{"formula": "amorphous In-Ga-Zn-O (In:Ga:Zn = 1:3:6)", "case": "O atom (neighbours Ga at 1.81 Å (which has 4 O), Zn at 1.96 Å (5 O), In at 2.11 Å (6 O)), melt-quench model no. 6, without defects", "xc": "LAK ΔSCF on r²SCAN geometries", "remark": "not checked against measurements; a learned potential made the glass", "O 1s binding energy relative to the average for oxygen in the defect-free film [eV]": -0.34}
{"formula": "a-SiO2 with a surface fluorine concentration of 4.1 at./nm²", "case": "etch step (*O)3SiF + CHF3(g) → (*O)2SiF2 + *OCHF2 (CHF3 breaking the Si-O back bond), Si site with initial bond lengths Si-F 1.56 Å and Si-O 1.61, 1.62, 1.64 Å, breaking the 1.64 Å bond, 1.45 nm² cell", "xc": "transition-state theory on RPBE//r²SCAN+rVV10", "remark": "r2SCAN+rVV10 missed its lab check on barriers; a lower path may exist; one patch of a glass that a learned potential made; one site of one small amorphous model; the surface is metastable, as it has a lower form", "base-10 logarithm of the reaction rate in s⁻¹ per unoccupied site, starting from the gaseous reactant at 1 Torr and 25 °C": -53.3, "base-10 logarithm of the reaction rate in s⁻¹ per unoccupied site, starting from the gaseous reactant at 1 Torr and 250 °C": -29.6, "base-10 logarithm of the reaction rate in s⁻¹ per unoccupied site, starting from the gaseous reactant at 1 Torr and 600 °C": -16.7}
{"formula": "alpha-Al2O3", "case": "Ag_Al, spin magnetic moments of 2 and 1 μB in charge states 0 and -1, respectively", "xc": "DD-r²SCAN", "(0/−) thermodynamic transition level above the valence band edge [eV]": 3.75, "(0/−) thermodynamic transition level below the conduction band edge [eV]": 6.40}
{"formula": "isolated slab with 8 metal-atom layers built from bulk P42/nmc HfO2 in the (112) orientation", "case": "indices referred to a 3.6 × 3.6 × 5.2 Å cell, 1 × (2 N substituting for 3 O) per 36 Å² surface cell on each side", "xc": "r²SCAN+rVV10", "remark": "not checked against measurements; it may have no barrier to the lower form; only metastable; the k-mesh can miss a band edge", "ionisation potential averaged over the two faces [eV]": 5.56, "mean of the top- and bottom-surface EAs [eV]": 1.62}
{"formula": "gaseous AsO(OH)", "case": "name: hydroxooxoarsenic", "xc": "binary-encounter-Bethe (BEB) theory on G0W0 levels//ωB97X-D3(BJ)", "remark": "this method missed its lab check", "peak total electron-impact ionisation cross-section [Å²]": 6.95}
{"formula": "trigonal Al3 Ni2", "sg": "P-3m1", "case": "vacancy-mediated migration of Nb, substitutional on the Al site, paired with an Al vacancy, chemical potentials limited by the elemental phases or spontaneous vacancy formation, competing compounds neglected", "xc": "DFT (r2SCAN)", "remark": "this method missed its lab check; a structure wasn't relaxed in its final electronic state; an upper bound; diffusion in real samples may be far faster", "Q with thermal equilibrium vacancies (Ni-rich limit) [eV]": 2.74, "Q with thermal equilibrium vacancies (Al-rich limit) [eV]": 3.80}
{"formula": "interstitial H near the interface of amorphous Y2O3 on amorphous SiO2", "case": "3.7 Å into the amorphous Y2O3 from interface 1, bonded to 1 O at charge +1, bonded to 3 Y at charge -1", "xc": "hybrid DFT (HSE06)", "remark": "one site in one model; its depth differs with its charge", "total spin moment in charge state -1 [μ_B]": 0.00, "length of the shortest bond formed by the H atom, with Y, charge state -1 [Å]": 2.235, "IAO charge of the H atom, charge state -1 [e]": -0.33}
{"formula": "amorphous InGaZnO4 (cooled at 3 K/ps)", "case": "In atom (neighbours O at 2.19, 2.20, 2.20, 2.29 and 2.63 Å; H at 1.76 Å; nearest metal Zn at 3.03 Å; 1.76 Å from the defect) at an O vacancy holding two H (charge 0; as two H on metals; the missing O was bonded to 2 In and 2 Zn; nearest metals In at 2.0 Å, Zn at 2.0 Å, Zn at 2.2 Å, In at 2.7 Å and Ga at 3.3 Å)", "xc": "LAK ΔSCF on r²SCAN geometries", "remark": "not checked against measurements; a learned potential made the glass", "In 3d binding energy relative to the average for indium in the defect-free film [eV]": 0.52}
{"formula": "tetragonal Mo1 Si2", "sg": "I4/mmm", "case": "O bound to the Mo vacancy", "xc": "RPBE on rescaled r²SCAN geometries", "remark": "not checked against measurements", "base-10 logarithm of the number of vacancies per host atom needed to bind half of the oxygen atoms at 100 °C": -42.9, "base-10 logarithm of the number of vacancies per host atom needed to bind half of the oxygen atoms at 400 °C": -24.2, "base-10 logarithm of the number of vacancies per host atom needed to bind half of the oxygen atoms at 800 °C": -15.6}
{"formula": "amorphous Ga-Zn oxide (Ga:Zn = 5:1)", "case": "Ga atom (neighbours O at 1.86, 1.87, 1.89 and 1.94 Å; nearest metal Ga at 2.86 Å; 1.79 Å from the defect) at an O vacancy with one H 2.9 Å away (charge 0; as H on metal; the missing O was bonded to 3 Ga; the metals nearest to the vacant site are Ga at 1.7 Å, Ga at 1.8 Å, Ga at 2.2 Å, Ga at 3.4 Å and Ga at 3.4 Å)", "xc": "LAK on r²SCAN geometries", "remark": "a learned potential made the glass; this form is never the stable one in HSE06", "s contribution to the local spin moment in the PAW sphere [electrons]": 0.012, "p-orbital spin population in the atom's PAW sphere [electrons]": 0.027, "d component of the site-projected spin magnetisation (PAW sphere) [electrons]": 0.020}
{"formula": "monoclinic ZrO2", "sg": "P2_1/c", "case": "V_O-Cl_O associate, charge 0, spin 1/2, on the O site with 3 Zr at a mean 2.09 Å and the O site with 3 Zr at a mean 2.09 Å, about C1 symmetry, nucleus: Zr with 6 O at 2.03 to 2.32 Å and 1 Cl at 2.47 Å, 4.59 Å from the atom with the most spin", "xc": "DD-PBE0 on HSE06 geometries", "atomic spin population (Voronoi partitioning) [electrons]": 0.007}
{"formula": "aqueous [Pb(C2H3O2)2(H2O)]", "case": "roughly square pyramidal, singlet, ligand bound by 4 carboxyl O; ligand, in any protonation state: acetate", "xc": "B3LYP-D4/C-PCM with no outer waters", "shortest Pb–O(carboxyl) bond length [Å]": 2.400, "max r(Pb–O) for bound carboxyl O [Å]": 2.758, "lead–water bond length [Å]": 2.622}
{"formula": "the reaction Rh(Cp)* + H* → Rh* + CpH* on Rh(100)", "xc": "r²SCAN+rVV10//rev-vdW-DF2", "remark": "the same calculation in rev-vdW-DF2 missed its lab check; only an estimate, as no saddle converged", "E_act vs. separately adsorbed reactants [eV]": 1.53}
{"formula": "the (11-21)[1-100] symmetric tilt grain boundary in hcp Ti", "case": "pulled along its normal at 0 K with the lateral lattice held, 36-site bicrystal 5.1 Å across at its narrowest with boundaries 13 Å apart, 450 eV cutoff", "xc": "DFT (r2SCAN)", "remark": "not checked against measurements; a lower structure of the boundary may exist; the cell's two boundaries interact; usually a few % past an instability", "ideal strength in tension, taken as the highest normal stress [GPa]": 18.4}
{"formula": "AbBcBbA BcCaCcB to AbBcBbA CaAbAaC sliding transition of a parallel WSi2N4 bilayer", "case": "compressive normal stress of 8 GPa across the layers, letters run bottom to top, capital letters denote anions", "xc": "rev-vdW-DF2", "remark": "not checked against measurements", "E_DW (shear wall, FK model) [eV/nm]": 2.822, "γ_DW (tensile, Frenkel-Kontorova) [eV/nm]": 4.702, "tensile domain wall width (Frenkel-Kontorova model) [nm]": 6.81}
{"formula": "amorphous In-Ga-O with In:Ga = 1:2", "case": "Ga atom (bonded to 5 O; 3.52 Å from the defect) at interstitial H (charge -1; as H on metal; nearest metals Ga at 1.7 Å, In at 1.9 Å, Ga at 3.1 Å, Ga at 3.2 Å and In at 3.2 Å)", "xc": "LAK on r²SCAN geometries", "remark": "such values missed their lab check; a learned potential made the glass; usually not the lowest form at this charge; includes a lasting rearrangement of the glass", "⁷¹Ga quadrupolar coupling constant C_Q [MHz]": -15.8}
{"formula": "beta-Ga2O3", "sg": "C2/m", "case": "Fe_Ga-Cl_O associate, charge +1, spin 5/2, on the O site with 3 Ga at a mean 1.91 Å and the Ga site with 6 O at a mean 2.00 Å, about C1 symmetry, nucleus: O with 3 Ga at 1.87 to 2.13 Å and 1 Fe at 1.94 Å, 1.94 Å from the atom with the most spin", "xc": "hybrid DFT (HSE06)", "isotropic part of the ¹⁷O hyperfine tensor [MHz]": -11.5, "axial component of the ¹⁷O hyperfine tensor, (A∥ − A_iso)/2 [MHz]": -3.20, "e²qQ/h for ¹⁷O [MHz]": -2.35, "EFG asymmetry (V_xx − V_yy)/V_zz": 0.17, "atomic spin population (Voronoi partitioning) [electrons]": 0.135, "atomic s spin population ρ_s (PAW sphere) [electrons]": 0.007}
{"formula": "(100) surface of β-ZrF4 with one ZrF4 unit added", "case": "reaction ZrBr2* + F* + HBr(g) → ZrBr3* + HF(g) at the added Zr atom (originally bonded to 6 F), 1.54 nm² slab cell", "xc": "RPBE//r²SCAN+rVV10", "remark": "not checked against measurements; a state may be metastable", "ΔE_uptake of the ligand [eV]": -0.22}
{"formula": "the reaction Ni(dmap)2* → Ni(CH3N(CH3)CHCH(CH3)O)(dmap)* + H* on Ni/Si-terminated NiSi(111) precovered with 2.6 H per nm²", "case": "1.54 nm² cell, dmap: 1-dimethylamino-2-propoxide", "xc": "harmonic transition-state theory on RPBE//rev-vdW-DF2", "remark": "may be too fast, as any rise to the separated fragments isn't counted; further bonds break past the saddle", "base-10 logarithm of the forward reaction rate constant in s⁻¹ at 200 °C": -8.5, "base-10 logarithm of the forward reaction rate constant in s⁻¹ at 300 °C": -4.6, "base-10 logarithm of the forward reaction rate constant in s⁻¹ at 400 °C": -1.8, "log₁₀ of the reaction probability per gas-surface collision at 300 °C, without blocking by the layer": -6.4}
{"formula": "gas-phase reaction SiHClI2 + HCl → SiCl2I2 + H2", "xc": "PBE0-D3(BJ)//ωB97X-D3(BJ)", "H(products) − H(reactants) at 298 K [kJ/mol]": -72.5}
{"formula": "hydroxylated hexagonal La2O3(0001) (10.0 OH/nm²)", "case": "Cl atom (in Cl3Zr; bonded to Zr) of the adsorbed product of the step O-H* + ZrCl4 → O-ZrCl3* + HCl, adsorbed at an areal density of 0.83/nm²", "xc": "HSE06 ΔSCF on r²SCAN+rVV10 geometries", "remark": "not checked against measurements; one of several forms of this termination; the surface is metastable, as it has a lower form; the product may have lower forms; a little less sure, as it converged slowly", "Cl 2p3/2 core-electron binding energy shift (ΔCEBE) relative to Cl bound to Zr in an isolated ZrCl4 molecule [eV]": -4.10}
{"formula": "Mo3Al", "sg": "Pm-3n", "case": "C trapped at a vacancy of Mo, C next to 4 Mo and 2 Al", "xc": "DFT (r2SCAN)", "shortest C-Mo interatomic distance [Å]": 2.06, "shortest C-Al interatomic distance [Å]": 2.23, "d(C–V_Mo) with the vacancy at the nearest ideal Mo site [Å]": 1.11}
{"formula": "CH3CH(CH3)NCC adsorbed on Co/Si-terminated CoSi2(110)", "xc": "optB88-vdW//rev-vdW-DF2", "remark": "the same calculation in rev-vdW-DF2 missed its lab check", "formation energy (gas-phase references: CH4, NH3, H2) [eV]": 5.05}
{"formula": "zinc-blende InP", "case": "V_P-C_P associate, charge state 0, C1 symmetry", "xc": "PBEsol at r²SCAN's lattice", "average distance between the defect C and its 3 neighbouring In atoms in a supercell of 64 lattice sites sampled at a single k-point [Å]": 2.211}